Calculations on trigonal PtCo4Pd (P3m1) (lattice fixed to that of FeCo4Pd) with PBEsol yield a net magnetic moment μ of 1.18 μ_B/atom.
With r2SCAN+rVV10, we obtain for cubic C4H12Br4FeP (F-43m) (+2% biaxial strain parallel to (001)) a net magnetic moment μ of 0.23 μ_B/atom.
With RPA@r2SCAN, we obtain for trigonal PtAuPb2 (P-3m1) a formation enthalpy of -0.14 eV atom⁻¹.
Calculations on tetragonal CoNi4 (I4/m) (+4.5% shear deformation between [110] and [001]) with PBEsol+DMFT yield a max. long-lived d moment (PM state) of 1.252 μ_B, a largest instantaneous d-shell magnetic moment of 1.742 μ_B and a quasi-particle mass in units of the bare band mass of 2.575.